First-principles data

With DD-r²SCANH, we obtain for Ra2BaSr3Se6 (space group Cm) a calculated band gap of 3.6 eV.